Calculated properties

Crystal; System; Method; Remark; Result
Ge–H cleavage of GeH(GeH₃)F-H by OH⁻ (germanium cluster model, aqueous); 3 extra explicit H2O, [etchant] = 1 M, associative alternative to the lowest pathway found; PBE0-D3(BJ)/SMD//B3LYP-D4; "this method missed its lab check; rough, as a constrained structure stands in for a saddle; ωB97M-V's barriers for Ge and SiGe are far above those from measured etch rates"; Gibbs energy barrier at 25 °C (largest rise from the reactants or any minimum reached first) 96.4 kJ/mol
HO₂⁻-mediated Ge–H bond oxidation of the SiGe model cluster Ge(SiH₃)(OH)₂–H in aqueous solution; +3 explicit H2O, 1 M etchant, 1-step oxidation; ωB97M-V/SMD//B3LYP-D4; "this method missed its lab check; probably too high, as this functional overestimates saddles with a long O-O bond; ωB97M-V's barriers for Ge and SiGe are far above those from measured etch rates"; "Gibbs energy barrier at 25 °C (largest rise from the reactants or any minimum reached first) 100.9 kJ/mol; log10 of the Eyring rate per bond in s⁻¹ (25 °C, 1 mol/L of etchant) -4.9; log10 of the second-order Eyring rate constant per bond in L mol⁻¹ s⁻¹ (25 °C, dilute limit) -4.9"
aqueous H₂O₂ oxidation, with NH₃ participating, of the Ge–Si bond in a cluster mimicking SiGe (Ge(SiH₃)(OH)₂-SiH₃); extra explicit H2O: 3, etchant: 1 M and preassociated, oxidation: multistep; ωB97M-V/C-PCM//B3LYP-D4; "this method missed its lab check; ωB97M-V's barriers for Ge and SiGe are far above those from measured etch rates"; "Gibbs energy barrier at 25 °C (largest rise from the reactants or any minimum reached first) 66.7 kJ/mol; log10 of the Eyring rate per bond in s⁻¹ (25 °C, 1 mol/L of preassociated etchant) 1.1"
aqueous peracetic acid oxidation of the Ge-Si bond in a Ge(OSiH₃)(SiH₃)₂-SiH₃ cluster representing SiGe with a native oxide layer; 3 additional explicit water molecules, 1 M etchant, stepwise oxidation; LC-ωPBE-D3(BJ)/SMD//B3LYP-D4; "this method missed its lab check; ωB97M-V's barriers for Ge and SiGe are far above those from measured etch rates"; "Gibbs energy barrier at 25 °C (largest rise from the reactants or any minimum reached first) 100.8 kJ/mol; log10 of the Eyring rate per bond in s⁻¹ (25 °C, 1 mol/L of etchant) -4.9"
HF-assisted water attack on Si(SiH₃)₃–Cl (molecular model of halogen-etched silicon) with Si–Cl bond rupture in aqueous solution; 3 additional explicit water molecules, 1 M etchant, associative mechanism; LC-ωPBE-D3(BJ)/SMD//B3LYP-D4; "this method missed its lab check; the vibrations don't confirm a saddle"; "Gibbs energy barrier at 25 °C (largest rise from the reactants or any minimum reached first) 38.1 kJ/mol; log10 of the Eyring rate per bond in s⁻¹ (25 °C, 1 mol/L of etchant) 6.1"
aqueous cleavage of the Si-Si bond of SiF-Si under the dimer of a nine-atom cage cut from Si(100) and capped with H (a cluster model of silicon) by water; direct reaction in pure water with 3 more waters included explicitly, no intermediate adduct; r²SCAN-D4/SMD//B3LYP-D4; "this method missed its lab check; a structure keeps a stray imaginary mode; the vibrations don't confirm a saddle; a lower path may exist"; "Gibbs energy barrier at 25 °C (largest rise from the reactants or any minimum reached first) 90.5 kJ/mol; log10 of the Eyring rate per bond in s⁻¹ (25 °C, in pure water) -3.1"
aqueous oxidation of the Si-H bond of Si(AsH2)(SiH3)(OH)-H (a cluster model of silicon with arsenic) by H2O2; 3 additional explicit water molecules, 1 M etchant, stepwise oxidation; LC-ωPBE-D3(BJ)/SMD//B3LYP-D4; this method missed its lab check; "Gibbs energy barrier at 25 °C (largest rise from the reactants or any minimum reached first) 142.0 kJ/mol; log10 of the Eyring rate per bond in s⁻¹ (25 °C, 1 mol/L of etchant) -12.1"
the aqueous cleavage of the Si-Cl bond of Si(SiH3)3-Cl (a cluster model of silicon after a halogen's etch) by NH3; 3 further explicit waters, etchant at 1 mol/L, associative path; LC-ωPBE-D3(BJ)/SMD//B3LYP-D4; "this method missed its lab check; rough, as its top isn't a saddle"; "Gibbs energy barrier at 25 °C (largest rise from the reactants or any minimum reached first) 47.3 kJ/mol; log10 of the Eyring rate per bond in s⁻¹ (25 °C, 1 mol/L of etchant) 4.5"
aqueous HO₂⁻ etch step that breaks the Si-O bond of the SiO₂ model cluster Si(OH)F₂-OSiH₃ but not the etchant's O-O bond; 3 extra explicit H2O, [etchant] = 1 M, associative alternative to the lowest pathway found; PBE0-D3(BJ)/SMD//B3LYP-D4; this method missed its lab check; Gibbs energy barrier at 25 °C (largest rise from the reactants or any minimum reached first) 75.2 kJ/mol
aqueous cleavage of the Si-O bond of SiF3-OSO2OH (a cluster model of SiO2 in sulfuric acid) by HF2⁻; 3 additional explicit water molecules, 1 M etchant, associative mechanism; r²SCAN-D4/SMD//B3LYP-D4; this method missed its lab check; "Gibbs energy barrier at 25 °C (largest rise from the reactants or any minimum reached first) 19.0 kJ/mol; log10 of the Eyring rate per bond in s⁻¹ (25 °C, 1 mol/L of etchant) 9.5"
aqueous cleavage of the Si-O bond of Si(CH3)3-OSiH3 (a cluster model of a low-k organosilicate) by HO2⁻ (keeping its O-O bond); 3 additional explicit water molecules, 1 M etchant, associative mechanism; LC-ωPBE-D3(BJ)/SMD//B3LYP-D4; this method missed its lab check; "Gibbs energy barrier at 25 °C (largest rise from the reactants or any minimum reached first) 68.1 kJ/mol; log10 of the Eyring rate per bond in s⁻¹ (25 °C, 1 mol/L of etchant) 0.9"
water attack on the SiN_x model cluster Si(OH)₃-NH₂ in the aqueous phase with rupture of the Si–N bond; associative mechanism in pure water, 6 extra explicit H2O, alternative to the lowest-energy path found; ωB97M-V/SMD//B3LYP-D4; "this method missed its lab check; ωB97M-V's Si-N barriers are far below those from measured etch rates"; Gibbs energy barrier at 25 °C (largest rise from the reactants or any minimum reached first) 53.4 kJ/mol
aqueous-phase Si–O bond scission in the SiO₂ model cluster Si(OH)₂F-OSiH₃ by H2O with the assistance of H₂PO₄⁻; 3 additional explicit water molecules, 1 M etchant, associative mechanism; ωB97M-V/SMD//B3LYP-D4; this method missed its lab check; "Gibbs energy barrier at 25 °C (largest rise from the reactants or any minimum reached first) 49.1 kJ/mol; log10 of the Eyring rate per bond in s⁻¹ (25 °C, 1 mol/L of etchant) 4.2; log10 of the second-order Eyring rate constant per bond in L mol⁻¹ s⁻¹ (25 °C, dilute limit) 4.6"
aqueous Si-O scission with the HF/H₃O⁺ pair as the etchant (Si(OSiH₃)₂Cl-OSiH₃ cluster for SiO₂); 3 additional explicit water molecules, 1 M preassociated etchant, associative pathway; LC-ωPBE-D3(BJ)/SMD//B3LYP-D4; this method missed its lab check; "Gibbs energy barrier at 25 °C (largest rise from the reactants or any minimum reached first) 74.3 kJ/mol; log10 of the Eyring rate per bond in s⁻¹ (25 °C, 1 mol/L of preassociated etchant) -0.2"
the aqueous cleavage of the Si-Ge bond of SiHF2-GeH3 (a cluster model of SiGe) by F⁻; 3 further explicit waters, etchant at 1 mol/L, associative path; LC-ωPBE-D3(BJ)/SMD//B3LYP-D4; "this method missed its lab check; ωB97M-V's barriers for Ge and SiGe are far above those from measured etch rates"; "Gibbs energy barrier at 25 °C (largest rise from the reactants or any minimum reached first) 66.0 kJ/mol; log10 of the Eyring rate per bond in s⁻¹ (25 °C, 1 mol/L of etchant) 1.2"
Si–H hydrolysis step for Si(SiH₃)₃-H in water, facilitated by HF (silicon cluster model); 3 additional explicit water molecules, 1 M etchant, associative mechanism; ωB97M-V/C-PCM//B3LYP-D4; this method missed its lab check; "Gibbs energy barrier at 25 °C (largest rise from the reactants or any minimum reached first) 152.4 kJ/mol; log10 of the Eyring rate per bond in s⁻¹ (25 °C, 1 mol/L of etchant) -13.9"
the aqueous cleavage of the Ga-As bond of GaCl2(H2O)-AsH2 (a cluster model of GaAs) by HBr; 3 further explicit waters, etchant at 1 mol/L, its parts already together, a path on which the metal first binds the new group; PBE0-D3(BJ)/SMD//B3LYP-D4; "this method missed its lab check; the metal has fewer neighbors than in many solids, so may react far more easily than its film; the metal may hold too few waters; ωB97M-V's barriers on metals are below measured ones"; "Gibbs energy barrier at 25 °C (largest rise from the reactants or any minimum reached first) 33.6 kJ/mol; log10 of the Eyring rate per bond in s⁻¹ (25 °C, 1 mol/L of preassociated etchant) 6.9"
Ga(OH)₂(H₂O)-SbH₂ + H₂O₂ reaction in water (Ga–Sb bond oxidation, cluster model of GaSb); 3 additional explicit water molecules, 1 M etchant, stepwise oxidation; ωB97M-V/SMD//B3LYP-D4; "this method missed its lab check; B3LYP-D4 and ωB97M-V disagree, so the saddle may be misplaced; probably too high, as this functional overestimates saddles with a long O-O bond; the metal has fewer neighbors than in many solids, so may react far more easily than its film; the metal may hold too few waters; ωB97M-V's barriers on metals are below measured ones"; "Gibbs energy barrier at 25 °C (largest rise from the reactants or any minimum reached first) 108.6 kJ/mol; log10 of the Eyring rate per bond in s⁻¹ (25 °C, 1 mol/L of etchant) -6.2"
cleavage of the Zr–O bond by H₂O₂ (O–O bond retained) in water for the Zr(OH)₂F-OZr(OH)₃ cluster model of ZrO₂; extra explicit H2O: 3, etchant: 1 mol/L, path: alternative to lowest found, mechanism: metal binds incoming group first; PBE0-D3(BJ)/SMD//B3LYP-D4; "this method missed its lab check; rough, as a constrained structure stands in for a saddle; the metal has fewer neighbors than in many solids, so may react far more easily than its film; the metal may hold too few waters; ωB97M-V's barriers on metals are below measured ones; forms with a further bridge, which can be much lower, were left out"; Gibbs energy barrier at 25 °C (largest rise from the reactants or any minimum reached first) 85.8 kJ/mol
the aqueous cleavage of the Si-Si bond of Si(SiH3)(SnH3)(OH)-SiH3 (a cluster model of SiGeSn) by F⁻; 3 further explicit waters, etchant at 1 mol/L, associative path; ωB97M-V/SMD//B3LYP-D4; this method missed its lab check; "Gibbs energy barrier at 25 °C (largest rise from the reactants or any minimum reached first) 68.1 kJ/mol; log10 of the Eyring rate per bond in s⁻¹ (25 °C, 1 mol/L of etchant) 0.9; log10 of the second-order Eyring rate constant per bond in L mol⁻¹ s⁻¹ (25 °C, dilute limit) 0.9"
attack of H₂SO₄(aq) that breaks the Si–N bond of Si(OH)₃-NHSiH₃ (a cluster representing silicon nitride); 3 additional explicit water molecules, 1 M preassociated etchant, associative pathway; ωB97M-V/SMD//B3LYP-D4; "this method missed its lab check; ωB97M-V's Si-N barriers are far below those from measured etch rates"; "Gibbs energy barrier at 25 °C (largest rise from the reactants or any minimum reached first) 29.0 kJ/mol; log10 of the Eyring rate per bond in s⁻¹ (25 °C, 1 mol/L of preassociated etchant) 7.7"
Si–N bond-breaking reaction between HF₂⁻ and Si(OH)₂-NH in the Si3N4 model ring Si(OH)₂NH(SiH₂NH)₂ under aqueous conditions; 3 additional explicit water molecules, 1 M etchant, associative mechanism; PBE0-D3(BJ)/SMD//B3LYP-D4; "this method missed its lab check; ωB97M-V's Si-N barriers are far below those from measured etch rates"; "Gibbs energy barrier at 25 °C (largest rise from the reactants or any minimum reached first) 64.5 kJ/mol; log10 of the Eyring rate per bond in s⁻¹ (25 °C, 1 mol/L of etchant) 1.5"
F⁻-assisted hydrolysis of the Si–N bond in the silicon nitride cluster model Si(OH)₃-NHSiH₃ in aqueous solution; adduct-free direct pathway, 1 M etchant, 3 added explicit waters; ωB97M-V/SMD//B3LYP-D4; "this method missed its lab check; ωB97M-V's Si-N barriers are far below those from measured etch rates"; "Gibbs energy barrier at 25 °C (largest rise from the reactants or any minimum reached first) 75.1 kJ/mol; log10 of the Eyring rate per bond in s⁻¹ (25 °C, 1 mol/L of etchant) -0.4; log10 of the second-order Eyring rate constant per bond in L mol⁻¹ s⁻¹ (25 °C, dilute limit) -0.4"
aqueous oxidation of the Si-H bond of Si(SiH3)(NH2)(OH)-H (a cluster model of silicon with nitrogen) by H2O2; 3 additional explicit water molecules, 1 M etchant, stepwise oxidation; DLPNO-CCSD(T)/CBS//B3LYP-D4 plus ωB97M-V/SMD solvation; "this method missed its lab check; probably overstates the barrier, as another protonated group would leave first"; "Gibbs energy barrier at 25 °C (largest rise from the reactants or any minimum reached first) 76.5 kJ/mol; log10 of the Eyring rate per bond in s⁻¹ (25 °C, 1 mol/L of etchant) -0.6"
the aqueous oxidation of the Ge-H bond of GeH(GeH3)2-H (a cluster model of germanium) by HO2⁻; no further explicit waters, etchant at 1 mol/L, one-step oxidation; ωB97M-V/C-PCM//B3LYP-D4; "this method missed its lab check; B3LYP-D4 and ωB97M-V disagree, so the saddle may be misplaced; probably too high, as this functional overestimates saddles with a long O-O bond; with so few waters the separated reactants lie too high, so the etchant seems too reactive; ωB97M-V's barriers for Ge and SiGe are far above those from measured etch rates"; "Gibbs energy barrier at 25 °C (largest rise from the reactants or any minimum reached first) 105.1 kJ/mol; log10 of the Eyring rate per bond in s⁻¹ (25 °C, 1 mol/L of etchant) -5.6"
the aqueous cleavage of the Ti-O bond of Ti(OH)3-OTi(OH)3 (a cluster model of TiO2) by Cl⁻; 3 further explicit waters, etchant at 1 mol/L, a path on which the metal first binds the new group; PBE0-D3(BJ)/SMD//B3LYP-D4; "this method missed its lab check; the metal has fewer neighbors than in many solids, so may react far more easily than its film; the metal may hold too few waters; ωB97M-V's barriers on metals are below measured ones; forms with a further bridge, which can be much lower, were left out"; "Gibbs energy barrier at 25 °C (largest rise from the reactants or any minimum reached first) 65.4 kJ/mol; log10 of the Eyring rate per bond in s⁻¹ (25 °C, 1 mol/L of etchant) 1.3"
aqueous oxidation of the Si-Sb bond of SiH2(OH)-SbH2 (a cluster model of antimony-doped silicon) by H2O2; 3 additional explicit water molecules, 1 M etchant, stepwise oxidation; LC-ωPBE-D3(BJ)/SMD//B3LYP-D4; this method missed its lab check; "Gibbs energy barrier at 25 °C (largest rise from the reactants or any minimum reached first) 107.4 kJ/mol; log10 of the Eyring rate per bond in s⁻¹ (25 °C, 1 mol/L of etchant) -6.0"
aqueous cleavage of the Ga-O bond of Ga(OH)2(H2O)-OIn(OH)2(H2O) (a cluster model of an oxide of In, Ga, Zn or Sn, such as IGZO or ITO) by HF2⁻; pathway with the entering group first bound to the metal, at 1 M etchant with 3 more explicit waters; LC-ωPBE-D3(BJ)/SMD//B3LYP-D4; "this method missed its lab check; rough, as its top isn't a saddle; the metal has fewer neighbors than in many solids, so may react far more easily than its film; the metal may hold too few waters; ωB97M-V's barriers on metals are below measured ones; forms with a further bridge, which can be much lower, were left out"; "Gibbs energy barrier at 25 °C (largest rise from the reactants or any minimum reached first) 15.7 kJ/mol; log10 of the Eyring rate per bond in s⁻¹ (25 °C, 1 mol/L of etchant) 10.0"
hydrolytic cleavage of Si(CH₃)(OH)₂-OSiH₃ (model cluster for low-k SiOCH) at its Si–O bond with the aid of HF in aqueous medium; 3 extra explicit H2O, [etchant] = 1 M, associative alternative to the lowest pathway found; r²SCAN-D4/SMD//B3LYP-D4; this method missed its lab check; Gibbs energy barrier at 25 °C (largest rise from the reactants or any minimum reached first) 93.5 kJ/mol
the aqueous cleavage of the Si-H bond of Si(OSiH3)(SiH3)2-H (a cluster model of silicon's native oxide) by F⁻; 3 further explicit waters, etchant at 1 mol/L, associative path; PBE0-D3(BJ)/SMD//B3LYP-D4; this method missed its lab check; "Gibbs energy barrier at 25 °C (largest rise from the reactants or any minimum reached first) 81.6 kJ/mol; log10 of the Eyring rate per bond in s⁻¹ (25 °C, 1 mol/L of etchant) -1.5"
oxidation of the Si–H bond in the SiGe cluster model Si(GeH₃)₃–H by H₂O₂ in aqueous solution; 3 additional explicit water molecules, 1 M etchant, single-step oxidation, alternative to the lowest pathway found; LC-ωPBE-D3(BJ)/SMD//B3LYP-D4; this method missed its lab check; Gibbs energy barrier at 25 °C (largest rise from the reactants or any minimum reached first) 198.5 kJ/mol
Si–O bond scission by H₃PO₄ in water for the SiH₂(OSiH₃)–OSiH₃ cluster model of hydrogen silsesquioxane (HSQ); 3 additional explicit water molecules, 1 M etchant, associative mechanism; r²SCAN-D4/SMD//B3LYP-D4; this method missed its lab check; "Gibbs energy barrier at 25 °C (largest rise from the reactants or any minimum reached first) 63.2 kJ/mol; log10 of the Eyring rate per bond in s⁻¹ (25 °C, 1 mol/L of etchant) 1.7"